the filling of voids (r²SCAN) gives HgAg₂SiTe₂Se₂ in C2, no. 5 (element: Ag) an inserted Ag per f.u. of 2.